Compound & Space group & Method & Result \\
\hline
monoclinic MoTl$_2$Br$_4$Cl$_2$ & No. 12 & r2SCAN+U+rVV10 & electrons per atom (filled shells, Tl 6s) 2.0; band centre from the valence band top (filled shells, Tl 6s) -3.43 eV; electrons per atom (filled shells, Tl 6p) 0.8; electrons per atom (filled shells, Mo 4d) 4.5; band centre from the valence band top (filled shells, Mo 4d) -3.36 eV; electrons per atom (filled shells, Br 4p) 5.3 \\
monoclinic ZnHgTe$_2$ & No. 8 & r2SCAN+rVV10 & mean Bader charge (Hg) 0.17 e; mean Bader charge (Zn) 0.60 e; mean Bader charge (Te) -0.38 e \\
monoclinic Sc$_4$GeTeSe$_2$ & No. 10 & r2SCAN meta-GGA & calculated band gap 0.00 eV \\
rhombohedral Cu$_3$Si$_2$ & No. 166 & r2SCAN meta-GGA & shear modulus 53.5 GPa; Young's modulus 142 GPa; Poisson ratio 0.33; density 6.72 g/cm³; hydrostatic bulk modulus 139 GPa; universal anisotropy index 0.94 \\
orthorhombic ZrUNaSe$_4$ & No. 74 & r2SCAN+rVV10 & nearest neighbours (Zr–Se) 2.71 Å; nearest neighbours (Na–Se) 2.76 Å; nearest neighbours (U–Se) 2.89 Å \\
monoclinic C$_5$H$_{18}$Cl$_3$N$_5$O$_3$RuS & No. 4 & r2SCAN + spin-orbit coupling & valence spin splitting 2 meV; conduction spin splitting 2 meV \\
monoclinic bismuth selenide & No. 11 & r2SCAN+rVV10 & elastic constant (C46) 1.4 GPa \\
orthorhombic Au$_4$Sc$_3$Si$_4$ & No. 71 & r2SCAN meta-GGA & interband ε2 (3 eV) 17; interband ε2 (5 eV) 8.3 \\
Fr2BaZn3F12 & R-3m & r2SCAN meta-GGA & field gradient Vzz (Zn) -1.90 ×10²¹ V/m²; field gradient's asymmetry (Zn) 0.96; quadrupole coupling size (Zn) 5.59 MHz; highest NQR line (Zn) 1.49 MHz \\
tetragonal Al$_4$Pt$_3$NiSr$_2$ & No. 115 & r2SCAN meta-GGA & interband ε2 (3 eV) 5.6; interband ε2 (5 eV) 4.6 \\
La6Rh3Zn & P21/m & r2SCAN meta-GGA & states at the Fermi level 0.80 per eV per atom \\
tetragonal MgAgAsO$_4$ & No. 82 & r2SCAN shifted to the HSE06 gap & refractive index at long wavelengths 1.67; electronic permittivity 2.80; refractive index at 589 nm 1.70; birefringence at long wavelengths 0.008; birefringence at 589 nm 0.008; Abbe number 41 \\